Compound	Symmetry	Case	Functional	Result
trigonal Al3PAs2	P3m1, #156	-	r2SCAN+D3(BJ)	bulk modulus 83 GPa
monoclinic ordered MoS1.25Se0.75	Pm, #6	-1.6% biaxial strain parallel to (001)	PET-OMAD-S+D3(BJ) (machine-learned potential)	volume 17 Å³/atom